1. Ba2Cu(BO3)2 [No. 12]: r2SCAN elastic tensor component C46 -5.7 GPa
2. FeCoNiPt [No. 47]: r2SCAN elastic tensor component C11 288 GPa, elastic tensor component C12 193 GPa, elastic tensor component C13 163 GPa, elastic tensor component C22 262 GPa, elastic tensor component C23 158 GPa, elastic tensor component C33 337 GPa
3. MnCu8Zn2 [No. 2]: r2SCAN elastic tensor component C11 236 GPa, elastic tensor component C12 88.9 GPa, elastic tensor component C13 101 GPa, elastic tensor component C22 243 GPa, elastic tensor component C23 94.6 GPa, elastic tensor component C33 233 GPa
4. PdPt5 [No. 65]: r2SCAN elastic tensor component C44 101 GPa, elastic tensor component C55 97.1 GPa, elastic tensor component C66 2.3 GPa
5. defect chalcopyrite HgIn2Se4: r²SCAN+rVV10 elastic tensor component C11 44.8 GPa, elastic tensor component C12 26.4 GPa, elastic tensor component C13 28.7 GPa, elastic tensor component C33 47.4 GPa, elastic tensor component C44 23.8 GPa, elastic tensor component C66 23.0 GPa
6. CsNaHgSe2 [No. 67]: r²SCAN+rVV10 elastic tensor component C11 28.6 GPa, elastic tensor component C12 8.8 GPa, elastic tensor component C13 12.2 GPa, elastic tensor component C22 34.1 GPa, elastic tensor component C23 14.2 GPa, elastic tensor component C33 30.0 GPa
7. Fe3Pt4Ag [P4/mmm]: r2SCAN elastic tensor component C11 324 GPa, elastic tensor component C12 106 GPa, elastic tensor component C13 166 GPa, elastic tensor component C33 268 GPa, elastic tensor component C44 80.7 GPa, elastic tensor component C66 41.3 GPa
8. Ca2NbVO6 [P21/c]: r²SCAN+U elastic tensor component C44 108 GPa, elastic tensor component C55 88.2 GPa, elastic tensor component C66 101 GPa, elastic tensor component C15 5.4 GPa, elastic tensor component C25 0.4 GPa, elastic tensor component C35 3.0 GPa
9. NiP2O7 [No. 4]: r²SCAN+U elastic tensor component C44 82.0 GPa, elastic tensor component C55 48.5 GPa, elastic tensor component C66 76.9 GPa, elastic tensor component C15 -19.3 GPa, elastic tensor component C25 -29.0 GPa, elastic tensor component C35 -12.3 GPa
10. C8H7CoN3O2S2 [No. 2]: r²SCAN+rVV10 elastic tensor component C24 0.5 GPa, elastic tensor component C25 0.4 GPa, elastic tensor component C26 4.1 GPa, elastic tensor component C34 0.4 GPa, elastic tensor component C35 3.6 GPa, elastic tensor component C36 -4.8 GPa
11. Ta2Al3 [No. 12]: r2SCAN elastic tensor component C46 -7.0 GPa
12. Cu2AgAu6 [No. 12]: r2SCAN elastic tensor component C11 178 GPa, elastic tensor component C12 141 GPa, elastic tensor component C13 121 GPa, elastic tensor component C22 162 GPa, elastic tensor component C23 147 GPa, elastic tensor component C33 168 GPa